Simulation summary

Al_i^{0} in Ag7Al (#225) (32-site supercell, μ_Al at the Al-rich limit) was studied in r2SCAN+rVV10, where its ΔEf equals 1.97 eV. A neutral H interstitial in Cd4Hg2S5Se (P3m1) (36-atom cell, from the pure elements) was studied in DFT (LDA) (remark: doubtful: it includes the strain energy of another functional's geometry), where its ΔEf equals 0.83 eV. S_Te^{0} (site 1 of 3) in Cd6STe5 (#21) (24-atom simulation cell, with respect to the elemental phases) was studied in DFT-HSE06 (remark: doubtful: it includes the strain energy of another functional's geometry), where its ΔEf equals -0.07 eV. Within DFT-PBEsol, a neutral Nb vacancy in NbCoAs (Pnma) (24-atom cell, from the pure elements) is found to have a ΔEf of 1.06 eV.